Computed values

Crystal & Space group & Theory & V/N [Å3/atom] \\
\hline
C11H20N2O4 & P-1 & r²SCAN+rVV10 & 7.3 \\
PtAu2F6 & P21/c, monoclinic & r²SCAN+rVV10 & 14.2 \\
HfTi5C5 & C2/m, monoclinic & r²SCAN & 11.6 \\
La2Pd4AgGa3 & P-4m2, tetragonal & r²SCAN & 19.9 \\
CaAu6Zn6 & P6/mmm & r²SCAN & 16.7 \\
Ir3PtGe4 & Pm & r²SCAN & 15.8 \\
KMgPuBr6 & P-31c, trigonal & r²SCAN+U & 35.6 \\
BaMoO3(SeO3) & P21/c & r²SCAN & 14.9 \\
NbWZn4 & F-43m, cubic & r²SCAN & 14.1 \\
AlAm3S6 & Cmc21, orthorhombic & r²SCAN & 24.1 \\
TaRhCu & Ama2, orthorhombic & r²SCAN & 14.5 \\
CrRh3 & Pmmn, orthorhombic & r²SCAN & 13.5 \\